Calculated properties

Crystal; Symmetry; Functional; Remark; Result
Co1 Mn1 Si2; P4/mmm; DFT (r2SCAN); -; average interband ε₂ between 800 and 2500 nm 17
Ir4 Sc4 Y3; Immm; DFT (r2SCAN); -; "unscreened Drude plasma frequency ħω_p 2.38 eV; unscreened plasma energy (minimum over polarisation directions) 1.86 eV; lowest bulk plasmon energy 12.08 eV; solar absorptance αs (opaque) 47 %; visible light transmittance of a 10 nm film 31 %; hyperbolic bandwidth 0.00 eV"
Ca2MgCu4Si3; P-4m2; DFT (r2SCAN); -; "Bader volume averaged over Ca sites 13.4 Å^3; Bader volume averaged over Mg sites 6.4 Å^3; Bader volume averaged over Cu sites 18.1 Å^3; Bader volume averaged over Si sites 20.9 Å^3"
LaNiRhSnAs; P4/nmm; DFT (r2SCAN); -; "real permittivity ε′ at 633 nm 0.56; Im(ε) at 633 nm 17"
Al3 Fe1 Y10; P6₃/mmc; DFT (r2SCAN); -; magnetic moment 0.00 μB/atom
C₁₅H₁₉NO₃; P2₁; r²SCAN+rVV10; -; "number of 2p electrons per nitrogen atom in filled states 3.6; barycentre of the filled part of the N 2p band referenced to the valence band edge Ev -3.75 eV"
Na1 Se2 Yb1; R-3m; DFT (r2SCAN); -; "real permittivity ε′ at 633 nm 3.3; Im(ε) at 633 nm 0.88"
Au6 Cu2 Zn1; C2/m; DFT (r2SCAN); -; calculated VBM–CBM gap 0.00 eV
C₁₀H₈Er₂N₄O₁₄S; C2/c; r²SCAN+rVV10; -; "electron effective mass along c 4.2 m_e; electron effective mass along [010] 11 m_e"
H2TeCl6; C2/c; r²SCAN+rVV10 shifted to the HSE06 gap; -; "n (E ∥ b, λ = 589 nm) 2.01; refractive index at 589 nm for light polarized at 11° to a 2.01; 589 nm refractive index for polarization 22° off the c-axis 2.14"
In1 Mo2 O8 Tl1; Pnma; hybrid DFT (HSE06); -; "calculated minimum direct band gap 5.01 eV; calculated SOC-corrected band gap 4.88 eV; calculated lowest direct energy gap with spin–orbit effects 5.00 eV"
Ga2 Na2 S2 Se1; C2/m; r²SCAN shifted to the HSE06 gap; -; "calculated absorption threshold measured from the band-gap energy 0.09 eV; photon energy at which the direct absorption coefficient reaches 10 μm⁻¹ 3.64 eV; direct absorption coefficient at 589 nm 0.00 per μm; limiting efficiency of a 0.5-micrometre-thick solar cell based on the direct absorption spectrum 8.1 %"
Ca1 In1 La2 O1; P4/mmm; r²SCAN+rVV10; -; "⟨q_Bader⟩(Ca) 1.26 e; ⟨q_Bader⟩(La) 1.17 e; ⟨q_Bader⟩(In) -2.09 e; ⟨q_Bader⟩(O) -1.50 e"
YPdAl4Ge2; R-3m; DFT (r2SCAN); metallic, and in good metals electrons carry most of the heat; "electronic thermal conductivity from the Wiedemann–Franz law at 300 K 39 W/(m K); bulk/shear modulus ratio 1.65; P-wave velocity VP 5.88 km s⁻¹; vt 3.41 km s⁻¹; average speed of sound 3.78 km s⁻¹; θ_Debye 419 K; minimum lattice thermal conductivity κ_min 0.98 W/(m K)"
Cl10 Mg3 Rb4; I4/mmm; r²SCAN+rVV10; -; "closest Mg–Cl contact distance 2.47 Å; closest Rb–Cl contact distance 3.24 Å"
I6 Pb1 Sr2; C2/m; r²SCAN shifted to the HSE06 gap with spin–orbit coupling; -; "589 nm refractive index for polarization 35° off the c-axis 2.19; refractive index at 589 nm for light polarized at 43° to a 2.22; n (E ∥ b, λ = 589 nm) 2.27"